DFT results

Within PBEsol, ordered PbSe₀.₅Te₀.₅(110) surface [#99] (6.3 Å slab) is found to have an electron affinity (EA) of 3.6 eV.

Within PBEsol, InGaNAs(112̄0) surface [#156] (7.5 Å slab) is found to have an electron affinity (EA) of 4.5 eV.

The (100) surface of In2GaAs3 [Imm2] (8.4 Å film) was studied in PBE, where its electron affinity (EA) equals 3.9 eV.

β-GaAlO₃(001) surface (22.2 Å slab) was studied in HSE06@PBE, where its electron affinity (EA) equals 4.3 eV.

Within PBEsol, the (010) surface of LiBO2 [P21/c] (4.4 Å film) (remark: doubtful: the cell's symmetry or starting geometry may have kept it from a lower structure) is found to have an electron affinity (EA) of 2.1 eV.

The (11-20) surface of Ge2TeSe [R3m] (4.0 Å film) was studied in PBE, where its electron affinity (EA) equals 4.1 eV.

ordered InP₀.₅Sb₀.₅(112̄0) surface [#160] (6.6 Å slab) was studied in PBEsol, where its electron affinity (EA) equals 4.6 eV.

The (11-20) surface of Al5PAs4 [R3m] (6.0 Å film) was studied in HSE06, where its electron affinity (EA) equals 4.9 eV.

Within PBE+D3(BJ), an ultrathin sheet of In₆Se₃Te₂S [#8] (2-layer) (remark: doubtful) is found to have an electron affinity (EA) of 4.3 eV.

Within LDA, In₂Al₂BAs₅(010) surface [#8] (4.0 Å slab) is found to have an electron affinity (EA) of 3.9 eV.

The (11-20) surface of Mg4CdS5 [R3m] (8.1 Å film) was studied in revTPSS, where its electron affinity (EA) equals 3.4 eV.

The (001) surface of karrooite (MgTi2O5) [Cmcm] (15.2 Å film) was studied in PBE, where its electron affinity (EA) equals 3.9 eV.